First-principles data

According to LAK on r2SCAN geometries, a Ga atom (bonded to 5 O; 3.95 Å from the defect) at interstitial H (charge -1; as H on metal; nearest metals Zn at 1.6 Å, Ga at 1.7 Å, Zn at 3.0 Å, Zn at 3.2 Å and Ga at 3.3 Å) in amorphous InGaZnO4 (remark: such values missed their lab check; a learned potential made the glass; usually not the lowest form at this charge) has a quadrupole coupling C_Q of ⁷¹Ga of 14.4 MHz.